Computed values

hcp Os(101̄0) on antiperovskite Ti₃InN(100) | r2SCAN+rVV10 | separation work 5.26 J m⁻² | minimum interfacial distance 2.36 Å | work function of Os minus that of Ti₃InN 1.50 eV